| formula | symmetry | case | method | remark | formation energy with Fermi level in mid gap [eV] |
|---|---|---|---|---|---|
| MoIn2O6 | P42/mnm | native O interstitial, growth conditions giving the lowest defect formation energy | r²SCAN with HSE06 band edges | further charges may be stable | 2.87 |
| KSi2P3 | C2/c | native K interstitial, growth conditions giving the lowest defect formation energy | r²SCAN with HSE06 band edges | - | 1.36 |